Compound  Symmetry  Case  Method  Remark  Result
wurtzite GaN  -  Li-Sn pair (LiGa–SnGa), lowest-energy configuration for each charge state  r2SCAN meta-GGA  not checked against measurements  defect relaxation volume in charge state -1 at EF = E_VBM 6.8 Å³; relaxation volume for q = -1, EF at the CBM 1.1 Å³; strain derivative of the defect formation energy, dE_f/dε, for biaxial tension in the (001) plane, q = -1, EF at the VBM -131 meV/%; rate of change of the formation energy with uniaxial-stress tensile strain along [100], q = -1, Fermi energy at the valence band edge, lowest value over orientations -45 meV/%; max. dE_f/dε over orientations (uniaxial stress ∥ [100], tensile ε > 0, q = -1, EF = E_VBM) -43 meV/%
α-Al₂O₃  R3̄c, No. 167  Ge-vacancy pair (GeAl–VAl), lowest-energy configuration for each charge state  DD-r2SCAN  not checked against measurements  defect relaxation volume in charge state -2 at EF = E_VBM 4.6 Å³; relaxation volume for q = -2, EF at the CBM -11.5 Å³; strain derivative of the defect formation energy, dE_f/dε, for biaxial tension in the (001) plane, q = -2, EF at the VBM -223 meV/%; ∂E_form/∂ε for [100] uniaxial loading with free lateral relaxation, tensile strain positive, charge -2, Fermi energy at the VBM -79 meV/%